Computed values

β-RbCrCl3, (100) face, 18.0-Å-thick slab by SOGGA (remark: not the ground state) → net magnetic moment μ 0.8 Bohr magnetons per atom
Li3OsO4 [C2/m], (010) face, 7.2-Å-thick slab by LDA (remark: not the ground state) → net magnetic moment μ 0.1 Bohr magnetons per atom
Np2Pt2In [P4/mbm], (100) face, 3.8-Å-thick slab by r²SCAN+SOC → net magnetic moment μ 1.7 Bohr magnetons per atom
TaV3Mn4Co8 [Pm-3m] by GGA-PBEsol → net magnetic moment μ 1.4 Bohr magnetons per atom
Hf3TiCrN4 [Cm] by GGA-PBEsol → net magnetic moment μ 0.0 Bohr magnetons per atom
Ta3Mo2Fe [P4/mmm], (110) face, 8.9-Å-thick slab by GGA-PBEsol → net magnetic moment μ 0.1 Bohr magnetons per atom
IrCo2NiGa4 [R-3m] by r²SCAN → net magnetic moment μ 0.3 Bohr magnetons per atom
FePd4 [I4/m], (110) surface, 8.6 Å film by optPBE-vdW → net magnetic moment μ 0.9 Bohr magnetons per atom